Simulation summary

compound, space group, case, measured, method, result
RbAu2Br7, P-1, -, -, r²SCAN+rVV10, crystallographic density Dx 5.21 g/cm3; energy relative to the most stable decomposition products 58 meV per atom; E_coh per atom 2.41 eV/atom
Cs3Sb, #194, -, Cs3Sb (cubic): density 4.4 g/cm³, r²SCAN+rVV10, crystallographic density Dx 4.01 g/cm3; energy relative to the most stable decomposition products 29 meV per atom; E_coh per atom 1.83 eV/atom
AgSbTe2, #166, -, AgSbTe2 (Fm-3m): density 7.12 g/cm³ (composition may be Ag19Sb29Te52), HSEsol, crystallographic density Dx 7.40 g/cm3; energy relative to the most stable decomposition products 21 meV per atom
Ba2CoReO6, #225, -, -, r²SCAN+U, crystallographic density Dx 7.71 g/cm3; energy relative to the most stable decomposition products 12 meV per atom
HfZr5Ir3, #69, -, -, r²SCAN, crystallographic density Dx 11.02 g/cm3; energy relative to the most stable decomposition products 45 meV per atom; E_coh per atom 6.98 eV/atom; total DOS at the Fermi energy 0.92 per eV per atom
Sc2HfAu4Al2, Amm2, no spin, -, r²SCAN, crystallographic density Dx 11.15 g/cm3; E_coh per atom 4.68 eV/atom; total DOS at the Fermi energy 0.35 per eV per atom
AsI3, #62, -, "AsI3 (R-3): density 4.69 g/cm³ (298 K), cohesive energy 1.76 eV per atom (heats of formation)", r²SCAN+rVV10, crystallographic density Dx 4.77 g/cm3; energy relative to the most stable decomposition products 30 meV per atom; E_coh per atom 2.02 eV/atom
Ti3Tl, #221, -, -, r²SCAN, crystallographic density Dx 7.67 g/cm3; energy relative to the most stable decomposition products -51 meV per atom; E_coh per atom 4.11 eV/atom; total DOS at the Fermi energy 0.43 per eV per atom
Pb4MnTe5, #166, -, -, r²SCAN, crystallographic density Dx 7.70 g/cm3; energy relative to the most stable decomposition products 40 meV per atom; E_coh per atom 3.07 eV/atom
Cs2HfTe3, Cmcm, -, -, GGA-PBE, crystallographic density Dx 4.91 g/cm3; E_coh per atom 3.55 eV/atom
α-VIr, Cmmm, -, -, r²SCAN, crystallographic density Dx 14.86 g/cm3; energy relative to the most stable decomposition products -47 meV per atom; E_coh per atom 6.50 eV/atom; total DOS at the Fermi energy 0.40 per eV per atom
LaSbTe, P4/nmm, -, -, r²SCAN+rVV10, crystallographic density Dx 6.92 g/cm3; energy relative to the most stable decomposition products 6 meV per atom; E_coh per atom 4.67 eV/atom; total DOS at the Fermi energy 0.227 per eV per atom
Pb(OH)2, #33, -, Pb(OH)2 (phase not stated): density 5.69 g/cm³, r²SCAN+rVV10, crystallographic density Dx 6.58 g/cm3; energy relative to the most stable decomposition products 30 meV per atom; E_coh per atom 3.82 eV/atom
Ta10Ni3Ge3, #42, -, -, r²SCAN, crystallographic density Dx 14.43 g/cm3; energy relative to the most stable decomposition products 26 meV per atom; E_coh per atom 6.90 eV/atom; total DOS at the Fermi energy 0.56 per eV per atom
LuCo5, #191, -, -, GGA-PBE, crystallographic density Dx 9.63 g/cm3; energy relative to the most stable decomposition products 39 meV per atom; E_coh per atom 4.99 eV/atom; total DOS at the Fermi energy 1.66 per eV per atom
KPdCrF6, #9, -, -, r²SCAN+U, crystallographic density Dx 4.09 g/cm3